[r2SCAN ΔSCF on r2SCAN+rVV10 geometries] α-cristobalite SiO2(101) with 4.9 Q³ silanols/nm², V atom (in C9H22O4V; bonded to 4 O, and to O of the surface) of the adsorbed product of the step O-H* + VO(OiPr)3 → O-V(OH)(OiPr)3*, coverage 0.61 per nm² (remark: not checked against measurements; the product may have lower forms; less sure for a transition metal in a compound): core-level V 2p3/2 binding-energy shift (relative to V bonded to 4 O in gaseous VO(OiPr)3) = 0.90 eV, initial-state part of the V 2p3/2 shift (relative to V bonded to 4 O in gaseous VO(OiPr)3) = 2.17 eV, final-state (screening) part of the V 2p3/2 shift (relative to V bonded to 4 O in gaseous VO(OiPr)3) = -1.27 eV
[r2SCAN ΔSCF on r2SCAN+rVV10 geometries] β-Si3N4(0001) surface with 6.0 NH2 and 6.0 NH groups per nm², V atom (in Cl2OV; bonded to O and 2 Cl, and to N of the surface) of the adsorbed product of the step N-H* + VOCl3 → N-VOCl2* + HCl, coverage 0.67 per nm² (remark: not checked against measurements; the product may have lower forms; less sure, as electrons probably drifted into a level that the hole pulls down; less sure for a transition metal in a compound): V 2p3/2 XPS peak shift on the binding-energy scale (zero at V bonded to O and 3 Cl in gas-phase VOCl3) = -4.17 eV, final-state component of the V 2p3/2 core-level shift (CLS) vs. V bonded to O and 3 Cl in gas-phase VOCl3 = -1.98 eV